When wurtzite AlN in which Mg replaces 4.17% of the cations and O replaces 4.17% of the anions (σ = 0, single SQS configuration, Al46Mg2N46O2) is calculated with r2SCAN+rVV10, the density is 3.260 g cm⁻³, the effective polar-mode frequency perpendicular to the c-axis is 671 cm-1 and the effective polar phonon frequency along the c axis is 607 cm-1.
We ran HSE06 ΔSCF on r2SCAN+rVV10 geometries on a C atom (in CHO2; bonded to H and 2 O) of reacted HCOOH (split into CHO2 (on Zn) and H (on O)) on fluorinated wurtzite ZnO(10-10), with 11.9 F per nm² (coverage = 0.75/nm2) (remark: not checked against measurements; the surface is metastable, as it has a lower form; other products may be lower; less sure, as electrons probably drifted into a level that the hole pulls down) and found that its shift in carbon 1s binding energy from that of carbon bonded to H and 2 O in HCOOH vapour is -0.31 eV.
We ran RPBE ΔSCF on r2SCAN+rVV10 geometries on an O atom (bonded to S) of intact adsorbed SOCl2 on bare CoSi2(111), ending in a Si-Co-Si trilayer (coverage 0.91 per nm²) (remark: its lab check passed, but had no case like this; at best metastable, as a reacted form is lower) and found that its O 1s core-electron binding energy (CEBE) from EF on a scale anchored to one measured line is 530.63 eV.
When the reaction SiMe2(C2H4CF3)(NMe2) → C7H15F3NSi* + H* (by C-H scission; SiMe2(C2H4CF3)(NMe2) = (dimethylamino)dimethyl(3,3,3-trifluoropropyl)silane) on bare (0001) face of ruthenium (supercell area of 1.01 nm²) is calculated with RPBE//r2SCAN+rVV10 (remark: r2SCAN+rVV10 missed its lab check on barriers; crowded by its periodic images), the ETS − EIS, with the adsorbed state as initial state (IS) is 0.60 eV and the saddle-point energy relative to the isolated reactants is 1.52 eV.
When MoOI* dissociation to MoI* + O* at the (111) surface of molybdenum is calculated with rev-vdW-DF2 (remark: this method missed its lab check), the transition-state energy relative to the adsorbed reactant is 0.89 eV.
We ran r2SCAN + SOC + Boltzmann transport on dizirconium silicide (Zr2Si) [I4/mcm] (remark: the same calculation in r2SCAN missed its lab check) and found that its EMFP at 295 K, ∥ a (ρλ product / phonon-limited resistivity) is 9.23 nm, its electron mean free path λ along c at 295 K, from the ρλ product and the phonon-limited resistivity is 9.80 nm, its electron mean free path along [100], weighted by contribution to the current, at 295 K is 9.85 nm and its current-weighted electron MFP along c at 295 K is 10.9 nm.
When gaseous i-C3F7I (name: heptafluoro-2-iodopropane) is calculated with ωB97M-V//ωB97X-D3(BJ), the contribution of iodine 5p atomic orbitals to the molecular orbital holding the excess electron in the relaxed anion is 58 %, the contribution of carbon 2p atomic orbitals to the molecular orbital holding the excess electron in the relaxed anion is 26 %, the contribution of fluorine 2p atomic orbitals to the molecular orbital holding the excess electron in the relaxed anion is 7 %, the contribution of carbon 2s atomic orbitals to the molecular orbital holding the excess electron in the relaxed anion is 5 % and the r_rms (added-electron orbital, anion at its optimized geometry) is 2.1 Å.
When an O atom (bonded to 1 In, 1 Ga and 2 Zn; 3.91 Å from the defect) at interstitial H (charge +1; as a hydroxyl; nearest metals Zn at 2.2 Å, Ga at 2.4 Å, In at 2.5 Å, In at 2.8 Å and In at 2.9 Å) in amorphous 5:1:3 indium-gallium-zinc oxide is calculated with HSE06 on r2SCAN geometries (remark: such values missed their lab check; a learned potential made the glass), the ¹⁷O QCC (C_Q) is 4.65 MHz.
We ran harmonic transition-state theory on rev-vdW-DF2 on SiHCl3* → SiCl3* + H* on O-precovered, Si-terminated tetragonal MoSi2(112) (12.1 O/nm²) (A = 1.24 nm²) (remark: this method missed its lab check on clean surfaces' barriers; the layer has a lower arrangement that the search missed; the surface itself rearranges; may include a further rebuilding of the surface; only an estimate, as no saddle converged) and found that its log10(reaction probability per collision from the gas) at 300 °C, site blocking by the layer ignored is -8.1.
When N-doped amorphous In-Zn-O (one N_O, In:Zn = 1:3) (O site, pre-defect bonds 1.92/2.15 Å to Zn and 2.17/2.43 Å to In, EF = EC, vs. ½N2 and ½O2) is calculated with r²SCAN (remark: a learned potential made the glass; not checked against measurements, and a related check on crystals missed; one site in one model), the defect formation energy, q = +1 is 5.23 eV.
When the gas-phase dissociative ionization e⁻ + Ge(OH)(hfac) → Ge(hfac)⁺ + OH + 2 e⁻ (hfac: hexafluoroacetylacetonato) is calculated with r2SCAN-D4//ωB97X-D3(BJ) (remark: not checked against measurements), the thermodynamic threshold energy at 0 K is 10.93 eV.
When w-Al0.75Sc0.25N:Y with Y at 16.7% of cation sites ((0001) film, +3% biaxial strain, one Al28Sc12Y8N48 SQS) is calculated with PBEsol (remark: the same calculation in r2SCAN+rVV10 missed its lab check), the thickness-mode electromechanical coupling coefficient kt² is 41.2 %.